- monoclinic Rb2Sn2Te3 (space group #15): r²SCAN+rVV10 average volume per atom 39.3 Å³ per atom
- cubic Hf3Zn3N (space group #227), interstitial Si atom: r²SCAN excess volume of the cell with one added Si atom over the pristine cell 21.6 Å3, net cell magnetic moment change ΔM for one added Si atom 0.00 μB
- monoclinic CsSb2O4(PO4) (space group #12): r²SCAN+rVV10 B_0 83 GPa
- rankinite (tricalcium disilicate), Al incorporated on the Si sublattice: r²SCAN, against HSE06's band edges defect PL peak position 2.95 eV, classical energy barrier to non-radiative capture at the defect 1.68 eV